First-principles data

At the the study of adsorption in HSE06+D4 (starting from r2SCAN's structures) level, the Rb3AsSe4 (001) surface (Pnma, orthorhombic) (slab: large) shows a HSE06-D4 Ead of H of 0.61 eV. At the the study of adsorption in HSE06+D4 (starting from r2SCAN's structures) level, the GaScO3 (100) surface (C2/m, monoclinic) shows a HSE06-D4 Ead of H of 2.15 eV. According to the study of adsorption in HSE06+D4 (starting from r2SCAN's structures), the Nb5HfSc6O24 (2-11) surface (P-1, triclinic) has a HSE06-D4 Ead of H of -3.06 eV. According to the study of adsorption in HSE06+D4 (starting from r2SCAN's structures), the ordered In0.75Al0.25N (010) surface (Cm, monoclinic) (remark: at this coverage) has a HSE06-D4 Ead of H of -0.92 eV. At the the study of adsorption in HSE06+D4 (starting from r2SCAN's structures) level, the Al2Cu3Ca (101) surface (Pnma, orthorhombic) shows a HSE06-D4 Ead of H of -0.74 eV, a HSE06-D4 Ead of N of -0.85 eV and a ΔE_H* − ΔE_N* at the HSE06-D4 level of 0.11 eV. At the the study of adsorption in HSE06+D4 (starting from r2SCAN's structures) level, the Al7Ru8Ta2Ti (010) surface (Cmmm, orthorhombic) shows a HSE06-D4 Ead of H of -0.27 eV, a HSE06-D4 adsorption energy of CO of -0.72 eV and a difference in adsorption energies (H minus CO) at the HSE06-D4 level of 0.45 eV. According to the study of adsorption in HSE06+D4 (starting from r2SCAN's structures), the MnY4S7 (31-1) surface (Cm, monoclinic) (remark: on one of two sides that nearly tie) has a HSE06-D4 Ead of H of 1.10 eV. At the the study of adsorption in HSE06+D4 (starting from r2SCAN's structures) level, the OsIr5Ni10Te32 (001) surface (C2/m, monoclinic) shows a HSE06-D4 Ead of H of -0.26 eV, a HSE06-D4 Ead of S of 0.22 eV and a ΔE_H* − ΔE_S* at the HSE06-D4 level of -0.47 eV. According to the study of adsorption in HSE06+D4 (starting from r2SCAN's structures), the orthorhombic perovskite TiBaO3 (010) surface has a HSE06-D4 Ead of H of 0.07 eV. According to the study of adsorption in HSE06+D4 (starting from r2SCAN's structures), the ordered Sc0.75Al0.25N (01-18) surface (R-3m, rhombohedral) (slab: large) (remark: at this coverage) has a HSE06-D4 Ead of H of -0.01 eV. According to the study of adsorption in HSE06+D4 (starting from r2SCAN's structures), the Fe4Sb2O9 (100) surface (Pbam, orthorhombic) (slab: large) has a HSE06-D4 Ead of H of -0.93 eV. According to the study of adsorption in HSE06+D4 (starting from r2SCAN+rVV10's structures), the (100) surface of LaSbS3 (P21/c) has a HSE06-D4 Ead of H of 0.64 eV. According to the study of adsorption in HSE06+D4 (starting from r2SCAN's structures), the 3R-MoS2 (11-20) surface (R3m, rhombohedral) has a HSE06-D4 Ead of H of -0.78 eV. According to the study of adsorption in HSE06+D4 (starting from r2SCAN's structures), the (001) surface of CaAuTlIn (Pmma) has a HSE06-D4 Ead of H of 0.25 eV, a HSE06-D4 adsorption energy of CO of -0.58 eV and a difference in adsorption energies (H minus CO) at the HSE06-D4 level of 0.83 eV. According to the study of adsorption in HSE06+D4 (starting from r2SCAN's structures), the Bi3CuZr2 (001) surface (P-4m2, tetragonal) has a HSE06-D4 Ead of H of -0.46 eV, a HSE06-D4 Ead of S of -1.20 eV and a ΔE_H* − ΔE_S* at the HSE06-D4 level of 0.74 eV. At the the study of adsorption in HSE06+D4 (starting from r2SCAN's structures) level, the (0001) surface of CdAl2O4 (R-3m) shows a HSE06-D4 Ead of H of 1.48 eV. According to the study of adsorption in HSE06+D4 (starting from r2SCAN's structures), the cubic BAs (110) surface (F-43m, cubic) (slab: large) has a HSE06-D4 Ead of H of -0.51 eV. According to the study of adsorption in HSE06+D4 (starting from r2SCAN's structures), the (110) surface of NiCuZn2 (Fm-3m) has a HSE06-D4 Ead of H of -0.52 eV, a HSE06-D4 adsorption energy of CH3 of 0.70 eV and a difference in adsorption energies (H minus CH3) at the HSE06-D4 level of -1.22 eV. At the the study of adsorption in HSE06+D4 (starting from r2SCAN's structures) level, the GaCuSi2P4 (100) surface (I-4, tetragonal) (slab: large) (remark: at this coverage) shows a HSE06-D4 Ead of H of -0.10 eV. At the the study of adsorption in HSE06+D4 (starting from r2SCAN's structures) level, the Al2CaC2 (01-11) surface (P-3m1, trigonal) (slab: large) shows a HSE06-D4 Ead of H of -0.10 eV.